Computed values

FeGa2Al6 intermetallic in P-62m, no. 189
functional: r²SCAN+rVV10
hyperbolic bandwidth: 0.00 eV
chroma C*: 3
lightness index L*: 86
a* value: 0.00
CIELAB b*: -3
minimum plasma energy over polarizations: 2.80 eV

Hf4BN2 in C2/m
functional: DFT-r2SCAN
hyperbolic bandwidth: 0.00 eV
chroma C*: 6
lightness index L*: 75
a* value: 4
CIELAB b*: 5
minimum plasma energy over polarizations: 2.89 eV

filled β-manganese Mo3Co2N
functional: DFT-r2SCAN
hyperbolic bandwidth: 0.00 eV
chroma C*: 2
lightness index L*: 83
a* value: 0.00
CIELAB b*: 2
minimum plasma energy over polarizations: 1.71 eV

La4IrSe3 (lanthanum iridium selenide) in Cmmm, no. 65
functional: r²SCAN+rVV10
hyperbolic bandwidth: 0.00 eV
chroma C*: 14
lightness index L*: 56
a* value: 2
CIELAB b*: -14
minimum plasma energy over polarizations: 2.10 eV

Lu4SiSe3 in I4/mmm, no. 139
functional: DFT-r2SCAN
hyperbolic bandwidth: 0.00 eV
chroma C*: 6
lightness index L*: 60
a* value: -4
CIELAB b*: -4
minimum plasma energy over polarizations: 3.73 eV

HfBi intermetallic in Cmcm, no. 63
functional: DFT-r2SCAN
hyperbolic bandwidth: 0.00 eV
chroma C*: 3
lightness index L*: 76
a* value: 0.00
CIELAB b*: 3
minimum plasma energy over polarizations: 2.00 eV

Hf2CN in R-3m, no. 166
functional: DFT-r2SCAN
hyperbolic bandwidth: 0.00 eV
chroma C*: 33
lightness index L*: 64
a* value: 19
CIELAB b*: 27
minimum plasma energy over polarizations: 6.67 eV

Rh2Si in Pnma
functional: r²SCAN+rVV10
hyperbolic bandwidth: 0.00 eV
chroma C*: 5
lightness index L*: 80
a* value: 0.00
CIELAB b*: 5
minimum plasma energy over polarizations: 2.95 eV